Crystal & Space group & Functional & Mean atomic volume [Å³ per atom] \\
\hline
RuNiAgAl₂ & I4mm, no. 107 & PET-OMat-S (machine-learned potential) & 13.9 \\